DFT results

When SrFeO2F (Ima2) is calculated with r²SCAN+U, the mean atomic volume is 12.5 Å^3/atom.

We ran r²SCAN+rVV10 on NaCuCr2Se4 (R3m) and found that its D_calc is 5.36 g/cc, its signed distance to the hull of all other phases (positive above) is 28 meV/atom and its cohesive energy is 3.78 eV atom⁻¹.

We ran DFT-HSE06 on CsMnO2 (Pnma) and found that its mean atomic volume is 19.1 Å^3/atom.

We ran DFT-r2SCAN on W (treated as non-magnetic) and found that its E_form is 0.00 eV atom⁻¹.

When Bi2Ti4O11 (C2/m) is calculated with DFT-HSE06, the calculated minimum vertical gap between the valence and conduction bands is 3.99 eV.

When Ca3InTeI5 (R3m) is calculated with DFT-HSE06, the calculated band gap Eg is 2.53 eV.

We ran HSE06+D3 on AgSbTeSe (R3m) and found that its D_calc is 7.41 g/cc.

When LiV3O6 (Pnnm) is calculated with DFT-r2SCAN, the D_calc is 4.60 g/cc, the signed distance to the hull of all other phases (positive above) is 93 meV/atom, the cohesive energy is 5.81 eV atom⁻¹ and the D(EF) is 0.31 per eV per atom.

We ran r²SCAN+rVV10 on Tl2SnTe2 (Cm) (treated as non-magnetic) and found that its E_form is -0.29 eV atom⁻¹.

When HoGaO3 (Cmcm) is calculated with DFT-r2SCAN, the mean atomic volume is 10.7 Å^3/atom.

We ran DFT-r2SCAN on EuHF (Pnma) and found that its total magnetic moment per atom is 2.33 μ_B/atom.

We ran DFT-r2SCAN on Sr2FePtO6 (R-3) and found that its D_calc is 7.15 g/cc, its signed distance to the hull of all other phases (positive above) is 36 meV/atom, its cohesive energy is 5.06 eV atom⁻¹ and its D(EF) is 0.65 per eV per atom.

We ran DFT-r2SCAN on Ca6Ag4Zn3 (Cmmm) and found that its D_calc is 4.07 g/cc, its cohesive energy is 2.42 eV atom⁻¹ and its D(EF) is 0.634 per eV per atom.

We ran DFT-r2SCAN on U3Cu4Ge4 (Immm) and found that its E_form is -0.37 eV atom⁻¹.

We ran r²SCAN+U+rVV10 on CrVTeBr3 (Pmc2_1) and found that its D_calc is 5.02 g/cc and its signed distance to the hull of all other phases (positive above) is 118 meV/atom.

We ran PBEsol+U, of the electrons alone, at long wavelengths on Ca2NiSbO6 (P-1) and found that its refractive index is 3.138 and its birefringence δ is 0.991.